First-principles data

- Na2Cu2Si4O11 (0 0 1) surface [P-1, no. 2], terminated by O over Cu, from the bulk band edges: r²SCAN electron affinity 4.45 eV
- Rb2Ag(SCN)3 (0 0 1) surface [P21/c, no. 14], terminated by S over Ag, from the bulk band edges: r²SCAN electron affinity 1.98 eV
- Cs2Cu3ZrF12 (0001) surface [R-3m, no. 166], terminated by 3 F over 3 Cu, from the bulk band edges: r²SCAN electron affinity 5.10 eV
- SnGeS3 (1 1 0) surface [P21/c, no. 14], terminated by Sn over S, from the bulk band edges: r2SCAN+rVV10 electron affinity 3.57 eV
- CsOH·2H2O [Pca21], (100) surface, ending in OH over H and OH, from the bulk band edges: HSE electron affinity 1.08 eV
- Bi3GaO6 (1 1 0) surface [Cmc21, no. 36], terminated by O over Bi, O and Ga, from the bulk band edges: HSE electron affinity 2.46 eV
- Sc2Ti2O7 (0 1 0) surface [C2/m, no. 12], terminated by Sc over 2 O, from the bulk band edges: r²SCAN electron affinity 2.84 eV
- Co2Sn3Te3 (01-12) surface [R-3, no. 148], terminated by Te over Sn3Te2, from the bulk band edges: r²SCAN electron affinity 4.02 eV
- Sr4As2O (1 0 3) surface [I4/mmm, no. 139], terminated by half a layer of Sr over As, from the bulk band edges: r2SCAN+rVV10 electron affinity 0.61 eV
- Ca2ZrO4 (0 1 0) surface [Pbam, no. 55], terminated by O over Ca, from the bulk band edges: r²SCAN electron affinity 0.68 eV
- monoclinic ZrMo2O8 (1 1 0) surface [C2/c, no. 15], terminated by O over half a layer of Mo, O, O, 2 O and MoO, from the bulk band edges: r²SCAN electron affinity 6.54 eV
- brannerite-type MnV2O6 (0 1 0) surface, terminated by MnV2O6 over MnV2O6, from the bulk band edges: r2SCAN+U electron affinity 4.70 eV
- stoiberite (Cu5V2O10), (1 0 -2) facet, terminated by 0.5 O (out of 2 O) over Cu (out of Cu2O), half a layer of O, Cu, O, half a layer of O, CuO (out of Cu2O), 1.5 O (out of 2 O) and VO, from the bulk band edges: r²SCAN electron affinity 5.22 eV
- Lu2Ti2O7 (1 1 0) surface [C2/m, no. 12], terminated by O over O and Lu, from the bulk band edges: HSE electron affinity 2.75 eV
- Zn2(BO3)(OH) [P21, no. 4], (1 0 -2) facet, terminated by ZnO over Zn, from the bulk band edges: r²SCAN electron affinity 3.14 eV
- Ca2VO3 [P-3m1], (10-10) surface, ending in CaO over VO, from the bulk band edges: HSE electron affinity 0.89 eV
- Ba7In2Se6F8 [C2/m], (100) surface, ending in Se over Se, BaIn, Ba, F, F and Se, from the bulk band edges: r²SCAN electron affinity 4.46 eV
- FeMo2S4 (1 0 -1) surface [C2/c, no. 15], terminated by 2 S over S, from the bulk band edges: r²SCAN electron affinity 4.51 eV
- NaZn(SO4)F (1 3 0) surface [C2/c, no. 15], terminated by 2 O over OF, from the bulk band edges: r²SCAN electron affinity 2.37 eV
- YScO2S [P4mm], (100) surface, ending in half a plane of ScOS over YO, from the bulk band edges: r²SCAN electron affinity 2.14 eV
- Y3CoO6 (1 1 0) surface [Cmc21, no. 36], terminated by O over Y, from the bulk band edges: r2SCAN+U electron affinity 3.29 eV
- Ba3Lu2O6 (0 0 1) surface [I4/mmm, no. 139], terminated by O over Ba, from the bulk band edges: r²SCAN electron affinity 1.55 eV
- Tl2PbGeS4 [P21/c], (30-2) surface, ending in S (out of TlPbGeS3) over half a plane of TlS, Tl0.5Pb0.5Ge0.5S0.5 (out of TlPbGeS3), Tl0.5Pb0.5Ge0.5S2.5 (out of TlPbGeS3), half a plane of TlS, TlS, TlPbGeS2 (out of TlPbGeS3) and TlPbGeS3, from the bulk band edges: r2SCAN+rVV10 electron affinity 3.49 eV
- half-Heusler TiIrSb (1 0 0) surface, terminated by half a layer of Ir over TiSb, from the bulk band edges: HSE electron affinity 3.03 eV
- B2 CsI (1 1 0) surface, terminated by CsI over CsI, from the bulk band edges: r2SCAN+rVV10 electron affinity 0.93 eV; vs expt.: CsI (Pm-3m): electron affinity 0.1 eV
- CuO [P42/mmc], (201) surface, ending in Cu over O, from the bulk band edges: r²SCAN electron affinity 5.14 eV
- MnGa2O4 [Fd-3m], (110) surface, ending in half a plane of Ga over O, from the bulk band edges: r2SCAN+U electron affinity 3.77 eV
- C20H26MnN4O12S2 (0 1 1) surface [P-1, no. 2], terminated by H over H2O and 2 O, from the bulk band edges: HSE electron affinity 3.75 eV
- Ag2CdSnS4 [Pc], (010) surface, ending in AgCdS2 over SnS, from the bulk band edges: r2SCAN+rVV10 electron affinity 5.12 eV
- RbVO2(SeO4)·3H2O [P21], (001) surface, ending in O over H, from the bulk band edges: r²SCAN electron affinity 4.28 eV
- AuAsO4 (1 0 -1) surface [C2/c, no. 15], terminated by O over O and AuAs, from the bulk band edges: r²SCAN electron affinity 6.11 eV
- In2O3 (0 0 1) surface [Pbcn, no. 60], terminated by half a layer of O over O and In, from the bulk band edges: r²SCAN electron affinity 5.49 eV; vs expt.: In2O3 (Ia-3): electron affinity 4.5 eV